DFT results

When Y on Hf's site in HfO2 (space group Pca21) (in its lowest form at each charge) is calculated with HSE06 (remark: not checked against measurements), the lowest diagonal component of the elastic dipole tensor in its principal axes, for charge state -1 and a Fermi level at the valence band edge (positive if it swells the crystal) is 6.9 eV, the intermediate principal value of the elastic dipole tensor (positive = expansive) for charge state -1, Fermi level at the VBM is 10.0 eV and the largest elastic dipole eigenvalue at charge -1, Fermi energy at the valence-band maximum (positive if the lattice expands) is 13.4 eV.

When the Mo interstitial (Mo<sub>i</sub>) in 4H-SiC (space group P6<sub>3</sub>mc) (in the lowest form on its migration path) is calculated with r2SCAN (remark: a rival form or path lies close; the supercell may bias an open shell's anisotropy; not checked against measurements), the lowest diagonal component of the elastic dipole tensor in its principal axes, for charge state +1 and a Fermi level at the valence band edge (positive if it swells the crystal) is 12.1 eV, the intermediate principal value of the elastic dipole tensor (positive = expansive) for charge state +1, Fermi level at the VBM is 26.6 eV and the largest elastic dipole eigenvalue at charge +1, Fermi energy at the valence-band maximum (positive if the lattice expands) is 26.6 eV.